First-principles data

DFT (r2SCAN) run on Rb3BaBi(P2O7)2 in P21 finished: dNN(P–O) = 1.50 Å, dNN(Bi–O) = 2.21 Å, dNN(Ba–O) = 2.62 Å, dNN(Rb–O) = 2.78 Å